Within r2SCAN+rVV10, the (0001) surface of AlN, three quarters of its topmost aluminum atoms capped by NH2 and the remainder by NH3, following adsorption of 2.0 HCl per square nanometer (A = 1.00 nm² per surface cell) (remark: a rebuilt layer, which a real surface needn't reach; the polar slab has an unscreened field) is found to have a broken back-bond count per simulation cell of 3.
initially bare tetragonal SrTiO3(001), TiO2-ended, after replacing 14.9 O per nm² by S (1.21 nm² cell) was studied in r2SCAN+rVV10 (remark: a rebuilt layer, which a real surface needn't reach), where its broken back-bond count per simulation cell equals 18.